Calculated properties

* orthorhombic cesium tin bromide [Pnma]: r²SCAN volume 37.4 Å³ per atom